Au$_{17}$CoZr$_{36}$C$_{18}$ (Amm2, no. 38) / r2SCAN / density ρ: 9.40 g/cm3 / formation energy ΔE$_{cp}$ relative to the most competing phases: 90 meV/atom / E$_{coh}$: 6.36 eV atom⁻¹ / total DOS at the Fermi energy: 0.83 per eV per atom
Na$_4$Si$_3$B$_3$O$_{12}$I (P$\bar{4}$3n, no. 218) / r²SCAN+rVV10 / density ρ: 2.95 g/cm3 / formation energy ΔE$_{cp}$ relative to the most competing phases: 29 meV/atom / E$_{coh}$: 5.82 eV atom⁻¹
Ga$_2$Sc$_2$ZnO$_7$ (P$\bar{6}$m2, no. 187) / r2SCAN / density ρ: 5.05 g/cm3 / E$_{coh}$: 5.66 eV atom⁻¹
Cd$_{26}$CuSe$_{26}$I (F$\bar{4}$3m, no. 216) / HSEsol / density ρ: 5.69 g/cm3 / formation energy ΔE$_{cp}$ relative to the most competing phases: 12 meV/atom